Computed values

rev-vdW-DF2//r2SCAN+rVV10 predicts that the reaction [C4H9O3P]H* + MoOCl4 → [C4H9O3P]MoOCl3* + HCl at a full inhibitor layer of butylphosphonic acid (bound by BuPO3H2 + OH* → PC4H10O3* + H2O; 3.4 per nm²), less one molecule per cell, on a-SiO2 with a surface OH coverage of 4.1 per nm² (supercell area of 1.45 nm²) (remark: not checked against measurements; from a constrained structure, not a true saddle; one patch of a glass that a learned potential made; the products lie above the transition state; the slab has a lower form) has a transition-state energy relative to the separated reactants of 0.03 eV.

rev-vdW-DF2//r2SCAN+rVV10 predicts that the reaction N-H* + Hf(MeCp)2Me2 → N-Hf(MeCp)2Me* + CH4 (Hf(MeCp)2Me2 = dimethylbis(methylcyclopentadienyl)hafnium) at a full inhibitor layer of acetic acid (bound by AcOH + NH2* → C2H3O2* + NH3; 4.3 per nm²) on amorphous Si3N4 film surface with NH2 and NH site densities of 4.3 and 4.3 nm⁻², respectively (supercell area of 1.16 nm²) (remark: not checked against measurements; its edge-sharing tetrahedra may be unusually reactive; one patch of a glass that a learned potential made; the slab has a lower form) has a transition-state energy relative to the separated reactants of 1.87 eV, a transition-state energy relative to the adsorbed state of 2.70 eV and a transition-state energy difference between the inhibited and uninhibited surfaces (inhibited − uninhibited, each at its best site) of 1.64 eV.

rev-vdW-DF2//r2SCAN+rVV10 predicts that the reaction RuO4 → RuO3* + O* at a full inhibitor layer of bis(dimethylamino)dimethylsilane (bound by SiMe2(NMe2)2 → SiC6H17N2* + ½ H2; 1.9 per nm²), less one molecule per cell, on bare ruthenium(0001) (supercell area of 1.57 nm²) (remark: not checked against measurements; an unconfirmed saddle) has a transition-state energy relative to the separated reactants of -4.99 eV and a transition-state energy difference between the inhibited and uninhibited surfaces (inhibited − uninhibited, each at its best site) of -0.45 eV.